Simulation summary

[NbO₂(OH)₃]²⁻ in aqueous solution, distorted trigonal bipyramidal, singlet by ωB97M-V/SMD//B3LYP-D4 with no outer waters => Wiberg bond order, Nb–oxo (minimum) 1.45, highest WBI among the Nb–oxo bonds 1.47, smallest Wiberg bond order among the Nb–OH bonds 0.53, maximum Nb–OH Wiberg bond index 0.61